Simulation summary

DFT (r2SCAN) run on NdBi₂TiNbO₉ [#4] finished: elastic shear modulus = 61 GPa, elastic modulus (E) = 148 GPa
r²SCANh run on Ag₈Ge₃SiSe₄S₈ [#8] finished: formation energy per atom = -0.34 eV per atom
r²SCAN0 run on Lu₈Y₇VO₂₄ [#164] finished: volume per atom = 14.2 Å3/atom
DFT (r2SCAN) run on ScWSi [#62], (101)-oriented surface, slab: large finished: r²SCAN adsorption energy of F = -2.71 eV